Computed values

1. ordered AlSb0.75As0.25 [P-43m, cubic], substitutional silicon impurity at the arsenic site (Si_As), alloy with an ordered atomic arrangement: r2SCAN+rVV10 with HSE06 band edges + a hydrogenic model with r2SCAN's band mass (remark: spin-orbit coupling matters here, and is left out; this method missed its lab check) (0/-1) charge transition level above the VBM 0.06 eV, (0/-1) charge transition level below the CBM 1.36 eV
2. α-quartz SiO2 [P3221], C on O's site next to a vacancy of O, net spin 2 μB at charge 0 and 1 μB at charge -1: r2SCAN meta-GGA (remark: the spin is unsure; this method missed its lab check) (0/-1) charge transition level above the VBM 3.55 eV, (0/-1) charge transition level below the CBM 3.06 eV